Simulation summary

With LAK on r²SCAN geometries, we obtain for an O atom (neighbours Zn at 1.92 Å (which has 4 O), In at 2.12 Å (4 O), In at 2.31 Å (4 O), In at 2.32 Å (6 O); 3.49 Å from the defect) at an O vacancy holding one H (charge 0; as H on metal; the missing O was bonded to 3 In; nearest metals In at 2.3 Å, In at 2.3 Å, In at 3.0 Å, Zn at 3.2 Å and Ga at 3.2 Å) in amorphous InGaZnO4 with a low mass density of 4.75 g cm⁻³ (remark: a learned potential made the glass; this form is never the stable one in HSE06) a s-like net spin within the atom's PAW radius of 0.012 electrons and a p-projected spin density integrated over the atomic PAW sphere of 0.088 electrons.